First-principles data

Compound; Space group; Theory; Formation energy from the elements [eV/atom]
Ge2STe; Cm; DFT-PBE; -0.1